Calculations on zinc-blende Ge$_{0.5}$Si$_{0.5}$ with G0W0 from r²SCAN (with r²SCAN's spin-orbit coupling added) yield a calculated lowest direct G₀W₀ quasiparticle gap including SOC of 2.56 eV and a calculated difference between the direct and fundamental band gaps (G0W0+SOC) of 1.36 eV.

Calculations on CsAgPt$_{3}$Se$_{4}$ (P6/mmm, hexagonal) with G0W0 from r²SCAN (with r²SCAN's spin-orbit coupling added) yield a calculated lowest direct G₀W₀ quasiparticle gap including SOC of 1.70 eV and a calculated difference between the direct and fundamental band gaps (G0W0+SOC) of 0.38 eV.

With G0W0 from r²SCAN (with r²SCAN's spin-orbit coupling added), we obtain for CdAu$_{2}$O$_{4}$ (I4$_{1}$/a, tetragonal) a calculated lowest direct G₀W₀ quasiparticle gap including SOC of 2.89 eV and a calculated difference between the direct and fundamental band gaps (G0W0+SOC) of 0.00 eV.

Calculations on Sr$_{9}$Sn$_{3}$O$_{2}$ (P$\bar{3}$m1, trigonal) with G0W0 from r²SCAN (with r²SCAN's spin-orbit coupling added) yield a calculated lowest direct G₀W₀ quasiparticle gap including SOC of 0.38 eV and a calculated difference between the direct and fundamental band gaps (G0W0+SOC) of 0.00 eV.